{"compound": "monoclinic HfO2(-111) hydroxylated to 2.3 bridged and 2.3 terminal OH groups/nm²", "system": "surface Hf atom (bonded to 7 O; 1.8 Å below the adsorbate-free surface's top heavy atom) beside intact adsorbed HfCl4, coverage = 0.76/nm2", "method": "r²SCAN ΔSCF on r²SCAN+rVV10 geometries", "remark": "its lab check passed, but had no case like this; partly dissociated, with a bond stretched by over 18%; at best metastable, as a reacted form is lower; a bond of the surface opens; less sure for a transition metal in a compound", "core-level Hf 4f7/2 binding-energy shift (relative to the substrate's own line) [eV]": -0.01, "initial-state part of the Hf 4f7/2 shift (relative to the substrate's own line) [eV]": -0.08, "final-state (screening) part of the Hf 4f7/2 shift (relative to the substrate's own line) [eV]": 0.07}